First-principles data

Within PBEsol, tetragonal MoIr2CuAl4 (space group P4mm) is found to have an elastic constant C13 of 160.0 GPa, an elastic constant C33 of 225.4 GPa, an elastic constant C44 of 129.8 GPa, a largest spin moment on one atom of 0.326 μB, a Poisson's ratio (Hill average) of 0.318 and a longitudinal speed of sound in a polycrystal of 5.492 km/s.
Within MS0, ZnMoO4 (space group P21/c) (remark: doubtful: it includes the strain energy of another functional's geometry) is found to have an energy of formation of -1.9 eV per atom. As measured, ZnMoO4 (P-1) has a formation enthalpy of -1139.7 kJ/mol, or -1.9687 eV/atom.